Cl6FNa3Zr (P63mc, #186) was studied in r²SCAN, where its net spin moment equals 0.00 μB per atom.
Within r²SCAN, FeMnSn2Sr2 (P4/nmm, #129) is found to have a net spin moment of 0.00 μB per atom.
Within r²SCAN+U, F4FeLi (C2, #5) is found to have an atomic volume of 10.8 A^3/atom.
BaP2N4 (F-43m) was studied in r²SCAN, where its ρ equals 4.21 g/cm³ and its cohesive energy Ec equals 4.87 eV/atom.
Within r²SCAN, AcBe2Si2Yb (P63/mmc, #194) is found to have an atomic volume of 19.9 A^3/atom.
Within PBE, Li3Ga (R-3m) is found to have a ΔEf of -0.23 eV/atom.
Measurements on V2O3 (C2/c) find a Néel temperature of 150 K (monoclinic, approximate, coincides with first-order monoclinic-corundum transition). Within r²SCAN+U fit to orders, Monte Carlo, V2O3 (C2/c) (transition: Néel) is found to have a Néel temperature from energy mapping of 219 K.
Cu3LiMg2 (Cmmm, #65) was studied in r²SCAN, where its ρ equals 4.75 g/cm³, its formation energy with respect to competing phases equals 100 meV per atom, its cohesive energy Ec equals 2.78 eV/atom and its density of states at the Fermi level equals 0.30 per eV per atom.